Calculated properties

ωB97M-V//ωB97X-D3(BJ) predicts that e + SiOFBr → F + SiOBr+ + 2e (dissociative ionization, gas phase) (remark: not checked against measurements) has a thermochemical onset at 0 K of 15.10 eV.